Calculated properties

Within r2SCAN+rVV10, Cl₂MoO₂ (#42) is found to have a shear modulus of 15 GPa and a Young's modulus of 38 GPa.
MnCoNiGe (P21/m) was studied in DFT (r2SCAN), where its shear modulus equals 63 GPa and its Young's modulus equals 167 GPa.
Within DFT (r2SCAN), ordered CdSe₀.₇₅S₀.₂₅ (#215) is found to have a shear modulus of 16 GPa and a Young's modulus of 43 GPa.
Ir₂SbSn (#59) was studied in DFT (r2SCAN), where its shear modulus equals 67 GPa and its Young's modulus equals 179 GPa.